Q: What does DFT-r2SCAN give for an In atom (neighbours O at 2.09, 2.13, 2.24, 2.26, 2.27 and 2.29 Å; nearest metal Ga at 3.07 Å; 4.62 Å from the defect) at an O vacancy (charge +1; the missing O was bonded to 3 In; nearest metals In at 1.8 Å, In at 2.3 Å, In at 2.4 Å, Ga at 2.9 Å and Ga at 3.5 Å) in amorphous InGaZnO₄ quenched at 3 K/ps (remark: not checked against measurements; a learned potential made the glass; it may ionize in a larger cell; this method's Ga and In couplings were 30 to 70% too small in two measured radicals; the isotropic part lacks core polarization; this form is never the stable one in HSE06)?
A: The isotropic ¹¹⁵In HFCC is 143 MHz, the smallest-magnitude eigenvalue of the In-115 hyperfine matrix is 141 MHz, the intermediate-magnitude principal value of the ¹¹⁵In hyperfine tensor is 141 MHz and the largest-magnitude eigenvalue of the In-115 hyperfine matrix is 146 MHz.